Q: What does rev-vdW-DF2 give for the splitting of the adsorbed acetylacetonate complex RhO(acac) into surface-bound Rh(acac) and O species on Rh(100) (acac: acetylacetonate) (remark: this method missed its lab check)?
A: The activation barrier from the adsorbed reactant is 0.56 eV.

Q: What does LDA give for Sr,Mo co-doped antipolar orthorhombic Pbca ZrO2 with 3.12% Sr and 3.12% Mo on the cation sites (zero external stress, random alloy modelled by one Zr30SrMoO64 SQS) (remark: not checked against measurements)?
A: The energy relative to the polar Pca21 phase is -15.9 meV per formula unit.

Q: What does HSE06 give for a Si_Al-Be_Al pair in aluminium nitride (charge +1, spin 1/2, about Cs symmetry, nucleus: Be with 3 N at 1.70 to 1.78 Å, part of the defect, 2.59 Å from the atom with the most spin)?
A: The isotropic ⁹Be hyperfine coupling a is 1.60 MHz, the axial ⁹Be hyperfine coupling b (A∥ = a + 2b) is -0.63 MHz, the quadrupole coupling eQVzz/h of ⁹Be is 2.03 MHz, the field-gradient asymmetry η is 0.28, the net spin on the atom (in its Voronoi cell) is 0.010 electrons and the net s spin on the atom (in its PAW sphere) is -0.001 electrons.

Task: estimate the HSE06 result for C on La's site in hexagonal La2O3 (P-3m1) (net spin 1 μB at charge 0 and 0 μB at charge -1, in a metastable form at charge 0) (remark: it has rearranged away from the named sites; one charge is never the lowest (negative U); such values missed their lab check).
Answer: relaxation energy (charge 0, from the geometry of charge -1) 1.89 eV and relaxation energy (charge -1, from the geometry of charge 0) 1.94 eV

Q: What does r²SCAN give for a Ga atom (bonded to 5 O; 3.27 Å from the defect) at interstitial H (charge -1; as a hydroxyl; nearest metals Zn at 2.4 Å, Zn at 2.5 Å, In at 2.6 Å, Ga at 2.9 Å and Ga at 3.3 Å) in amorphous In-Ga-Zn oxide (In:Ga:Zn = 2:3:1) (remark: such values missed their lab check; a learned potential made the glass; metals trap two of the electrons, and in HSE06 such forms are almost never as stable as charge +1; includes a lasting rearrangement of the glass)?
A: The quadrupole coupling C_Q of ⁷¹Ga is -9.6 MHz and the field-gradient asymmetry η is 0.85.

Q: What does r2SCAN with a full core hole give for a hydroxyl's O at interstitial H (charge +1) in amorphous indium-zinc oxide (1:2 In:Zn) (remark: such values missed their lab check; a learned potential made the glass; some sites aren't minima in HSE06; some sites include a lasting rearrangement of the glass)?
A: The shift of the onset of the O K-edge absorption (relative to the same atom without the defect, highest of 27 sites) is 2.20 eV, the scatter (1σ) of the shift of the onset of the O K-edge absorption (over 27 sites) is 0.32 eV, the shift of the onset of the O K-edge absorption (relative to the same atom without the defect, mean over the 3 sites where it's bonded to 2 In) is 1.89 eV, the shift of the onset of the O K-edge absorption (relative to the same atom without the defect, mean over the 6 sites where it's bonded to 2 In and 1 Zn) is 1.71 eV, the shift of the onset of the O K-edge absorption (relative to the same atom without the defect, mean over the 9 sites where it's bonded to 1 In and 2 Zn) is 1.77 eV and the shift of the onset of the O K-edge absorption (relative to the same atom without the defect, mean over the 6 sites where it's bonded to 3 Zn) is 1.70 eV.

Task: estimate the RPBE//rev-vdW-DF2 result for the reaction Ir(MeCp)(chd)* → Ir(cyclo[CH2CHCHCHCHCH])(MeCp)* + H* on Ir(211) precovered with 7.7 NH per nm² (1.82 nm² cell, chd: 1,3-cyclohexadiene) (remark: the barrier may be far too high, as the path may not begin at the reactant's lowest pose; the barrier may be too low, as DFT didn't follow the whole path; DFT didn't follow the whole path).
Answer: energy of the transition state relative to the gas-phase reactant 2.89 eV

Task: estimate the HSE06 result for V_C in 3C-carborundum (F-43m, No. 216) (total spin moment of 1 μB in the +1 charge state and 0 μB in the 0 charge state) (remark: such energies were too low in their lab check).
Answer: vertical photoionization energy (electron release from charge 0) 1.12 eV and vertical emission energy if radiative (hole capture at charge 0) 1.11 eV

Q: What does PBEsol on HSE06 geometries give for a Si_Zr-Hf_Zr pair in monoclinic zirconium oxide (P21/c, No. 14) (charge -1, spin 1/2, about C1 symmetry, nucleus: Zr with 7 O at 2.03 to 2.31 Å, 2.93 Å from the atom with the most spin) (remark: the isotropic part lacks core polarization)?
A: The axial ⁹¹Zr hyperfine coupling b (A∥ = a + 2b) is -0.77 MHz.

Task: estimate the LAK on r2SCAN geometries result for an O atom (bonded to 4 Zn; to 5 Zn without the defect; 3.78 Å from the defect) at interstitial H (charge -1; as a hydroxyl; nearest metals Zn at 2.4 Å, Zn at 2.4 Å, Zn at 2.4 Å, Zn at 2.6 Å and Zn at 2.7 Å) in amorphous indium-zinc oxide (1:5 In:Zn) (remark: such values missed their lab check; a learned potential made the glass; metals trap two of the electrons, and in HSE06 such forms are almost never as stable as charge +1; includes a lasting rearrangement of the glass).
Answer: quadrupole coupling C_Q of ¹⁷O 3.45 MHz

Task: estimate the transition-state theory on rev-vdW-DF2//r2SCAN+rVV10 result for the reaction O-H* + SiH3Me → O-SiH2Me* + H2 (first ligand exchange) on hydroxylated m-HfO2(-111) surface with 2.3 nm⁻² terminal and 2.3 nm⁻² bridging OH (cell area 1.31 nm²) (remark: r2SCAN+rVV10 missed its lab check on barriers).
Answer: log10 of the rate of crossing the barrier in s⁻¹ (from the gas at 1 Torr, per free site, 100 °C) -2.3, log10 of the rate of crossing the barrier in s⁻¹ (from the gas at 1 Torr, per free site, 200 °C) -1.4, log10 of the rate of crossing the barrier in s⁻¹ (from the gas at 1 Torr, per free site, 300 °C) -0.8, log10 of the rate of crossing the barrier in s⁻¹ (from the gas at 1 Torr, per free site, 400 °C) -0.4, log10 of the rate constant of crossing the barrier in s⁻¹ (from the adsorbed state, 100 °C) 2.6 and log10 of the rate constant of crossing the barrier in s⁻¹ (from the adsorbed state, 200 °C) 4.8

Q: What does r²SCAN give for an O atom (bonded to 1 In and 2 Ga; 3.23 Å from the defect) at interstitial H (charge +1; as a hydroxyl; nearest metals Zn at 2.4 Å, Ga at 2.5 Å, In at 2.7 Å, Zn at 2.8 Å and Zn at 2.9 Å) in amorphous In-Ga-Zn oxide (In:Ga:Zn = 1:2:1) (remark: such values missed their lab check; a learned potential made the glass)?
A: The quadrupole coupling C_Q of ¹⁷O is 4.83 MHz and the field-gradient asymmetry η is 0.49.

Task: estimate the r2SCAN + a Boltzmann size-effect model result for BePd3 (Cmcm, No. 63) ((100)-oriented single crystal, current direction [001], completely diffuse boundary scattering at the surfaces) (remark: not checked against measurements; its bulk resistivity comes from a calculation that missed its lab check).
Answer: thin-film resistivity at 295 K (5 nm thick) 27.9 μΩ cm, thin-film resistivity at 295 K (10 nm thick) 17.7 μΩ cm and thin-film resistivity at 295 K (20 nm thick) 12.4 μΩ cm

Task: estimate the rev-vdW-DF2 result for the band of the O-H stretch of OH bonded to two Al (one mode per cell) at the reacting site before the step O-SiMe3* + Al2Me6 → O-Al2Me5* + SiMe4 (earlier: SiMe3(NMe2) binds at O-H and loses NMe2 as HNMe2) on hydroxylated α-Al2O3(0001) slab bearing 15.3 bridging OH per square nanometer of surface (1.4 nm² surface cell) (remark: such values missed their lab check in r2SCAN+rVV10).
Answer: harmonic wavenumber 3728 cm-1

Task: estimate the LAK on r2SCAN geometries result for an O atom (neighbours Ga at 1.84 Å (which has 4 O), Zn at 2.00 Å (4 O), Zn at 2.07 Å (3 O), Zn at 2.28 Å (4 O); 2.63 Å from the defect) at interstitial H (charge -1; as H on metal; nearest metals Zn at 1.7 Å, Zn at 1.7 Å, In at 3.2 Å, In at 3.2 Å and Zn at 3.5 Å) in In-Ga-Zn oxide (amorphous, 2:1:2 metal atomic ratio) (remark: such values missed their lab check; a learned potential made the glass; usually not the lowest form at this charge).
Answer: quadrupole coupling C_Q of ¹⁷O 3.94 MHz and field-gradient asymmetry η 0.78

Q: What does HSE06 on r2SCAN geometries give for an H atom (neighbours Zn at 1.69 Å (which has 3 O), Zn at 1.88 Å (4 O); nearest O at 2.58 and 2.71 Å) at an O vacancy with one H 2.8 Å away (charge -1; as H on metal; the missing O was bonded to 1 Ga and 2 Zn; the metals nearest to the vacant site are Zn at 1.5 Å, Ga at 1.6 Å, Zn at 1.9 Å, Zn at 3.2 Å and Zn at 3.5 Å) in amorphous Ga-Zn oxide (Ga:Zn = 1:5) (remark: such values missed their lab check, which had only other elements; a learned potential made the glass; metals trap two of the electrons, and in HSE06 such forms are almost never as stable as charge +1)?
A: The quadrupole coupling C_Q of ²H is 0.041 MHz and the field-gradient asymmetry η is 0.76.

Task: estimate the r²SCAN result for a S_O-Mg_Ga pair in beta-gallia (q = +3, sites: O (3 Ga at 1.84–1.94 Å) and Ga (6 O at 1.94–2.07 Å)) (remark: such values missed their lab check, which had only other elements).
Answer: initial-state Ga 2p binding-energy shift from the perfect crystal (one atom 2.8 Å from the defect's centre) 1.26 eV, initial-state Ga 2p binding-energy shift from the perfect crystal (one atom 2.9 Å from the defect's centre) 1.66 eV, initial-state Ga 2p binding-energy shift from the perfect crystal (one atom 3.1 Å from the defect's centre) 1.40 eV, initial-state Ga 2p binding-energy shift from the perfect crystal (one atom 3.3 Å from the defect's centre) 1.42 eV, initial-state Ga 2p binding-energy shift from the perfect crystal (one atom 4.1 Å from the defect's centre) 1.30 eV and initial-state Ga 2p binding-energy shift from the perfect crystal (one atom 4.6 Å from the defect's centre) 1.33 eV

Q: What does r2SCAN on HSE06 geometries give for Bi_Si in β-trisilicon tetranitride (-2 charge state, S = 1/2, symmetry close to Cs)?
A: The net spin on all the Bi atoms is 0.49 electrons, the net spin on all the N atoms is 0.42 electrons and the net spin on all the Si atoms is 0.09 electrons.

Q: What does HSE06 (relaxed in HSE06) give for F interstitial in amorphous In-Ga-O (In:Ga = 1:2) (site where it relaxes to a fluoride ion in the -1 charge state, d(F–Ga) = 1.98 Å, d(F–In) = 2.17, 2.29 Å, E_F = E_C, μ_F = ½E(F2)) (remark: a learned potential made the glass; not checked against measurements; one site in one model; includes a lasting rearrangement of the glass)?
A: The formation energy (charge -1) is -3.04 eV.

Q: What does a collision-limit estimate on ωB97M(2)//PBE0-D3(BJ) give for the gas-phase reaction NbF5(NH3) → NbF5 + NH3 (remark: not checked against measurements)?
A: The log10 of an upper bound on the high-pressure rate constant in s⁻¹ (200 °C) is 4.1, the log10 of an upper bound on the high-pressure rate constant in s⁻¹ (300 °C) is 6.3 and the log10 of an upper bound on the high-pressure rate constant in s⁻¹ (400 °C) is 7.9.

Q: What does r²SCAN give for one extra Os atom in nickel disilicide (Fm-3m, No. 225) (having replaced one Ni by kick-out, that Ni pushed off its site)?
A: The Bader charge of Os is -1.88 e, the magnetic moment of Os is 0 μB, the relaxation volume is 11.0 Å³, the shortest Os-Si distance is 2.42 Å and the shortest Os-Ni distance is 2.78 Å.

Task: estimate the r2SCAN-D4/SMD//B3LYP-D4 with no outer waters result for the aqueous conversion of [Hf(C7H4O3)(OH)2(H2O)3] (distorted capped trigonal prismatic, singlet, ligand bound by 1 carboxyl O and 1 phenolic O) to [Hf(C7H4O3)(OH)2(H2O)2] (octahedral, singlet, ligand bound by 1 carboxyl O and 1 phenolic O) (balanced by liquid water; ligand, in any protonation state: salicylate) (remark: not checked against measurements).
Answer: standard Gibbs energy change at 25 °C -12.4 kJ/mol

Q: What does r²SCAN give for an In atom (bonded to 5 O; to 6 O without the defect; 2.98 Å from the defect) at interstitial H (charge -1; as a hydroxyl; nearest metals In at 2.6 Å, In at 3.0 Å, In at 3.0 Å, In at 3.3 Å and In at 3.3 Å) in amorphous In-Zn oxide (In:Zn = 5:1) (remark: not checked against measurements; a learned potential made the glass; the structure isn't a minimum in HSE06; it may ionize in a larger cell; metals trap two of the electrons, and in HSE06 such forms are almost never as stable as charge +1; includes a lasting rearrangement of the glass; without the cell's charged background, about 0.2 eV higher per unit of positive charge; with the core hole its sign may differ)?
A: The initial-state In 1s binding-energy shift (relative to its element's mean in the defect-free film) is 0.47 eV and the initial-state In 1s binding-energy shift (relative to the same atom without the defect) is 0.58 eV.

Q: What does ωB97X-D3(BJ) give for the TS for the homogeneous vapor-phase exchange of ligands that converts MoO2I2 and BCl3 into MoO2ClI and BCl2I (step 2 of 2 on the singlet surface)?
A: The magnitude of the imaginary frequency is 161 cm-1 and the total Hirshfeld charge on the first reactant's atoms is 0.13 e.